Calculated properties

With HSEsol, we obtain for BaTe4O9 (C2/c) (remark: of the electrons alone, at long wavelengths) an index of refraction of 1.99 and a linear birefringence of 0.169.